At the r2SCAN meta-GGA level, K2TlAgF6 in Fm-3m shows a ΔE_f of -2.24 eV per atom. At the r2SCAN meta-GGA level, Co₂PtO₆ in P3̄1m shows a calculated bandgap energy of 0.66 eV.